According to r2SCAN, MnFe2B4 in Immm, no. 71 has an energy of formation of -0.27 eV per atom.
According to r2SCAN, AlSiP in R3m, no. 160 has a net moment of 0.00 μB per atom.
At the r2SCAN level, Mg2Si5N8 in Pmn21, no. 31 shows a volume of 10.4 Å³ per atom.
At the r2SCAN level, Fe13Ge2(20-1) surface in C2/m, no. 12 shows a surface energy of 2.32 J/m².
According to r2SCAN+U, inverse spinel NFO(013) surface in Imma, no. 74 has a surface energy of 1.61 J/m².
At the r2SCAN level, FePd7 in I4/mmm shows an energy of formation of -0.11 eV per atom.
At the r2SCAN level, BaPtH4 in Immm, no. 71 shows a net moment of 0.00 μB per atom.
At the r2SCAN level, BaSr2O3 in P-3m1, no. 164 shows a net moment of 0.00 μB per atom.
According to r2SCAN+rVV10, Cd3Te2S in P3m1 has a volume of 31.2 Å³ per atom.
According to HSE06, cobalt gallate in Fd-3m, no. 227 has a volume of 10.4 Å³ per atom.
At the r2SCAN+rVV10 level, Hg3ZnTe4 in I-42m shows a volume of 32.9 Å³ per atom.
At the r2SCAN level, HfMn6Sn6(20-21) surface in P6/mmm, no. 191 shows a surface energy of 1.00 J/m².
According to the RPA on formation and cohesion (on r2SCAN's orbitals), Hf2Be3 in Cmcm, no. 63 has a cohesive energy by the RPA of 4.58 eV per atom and a formation energy by the RPA of -0.12 eV per atom.
According to r2SCAN+rVV10, silicon monotelluride(0001) surface in R3m, no. 160 has a surface energy of 0.36 J/m².
According to HSE06, palladium phosphide sulfide in Pbcn, no. 60 has a theoretical band gap of 1.81 eV. Experiment gives it an optical gap of 1.38 eV (single crystal, 298 K, optical transmission).
According to HSE06, K2MnSn3O8 in R3m has a net moment of 0.00 μB per atom.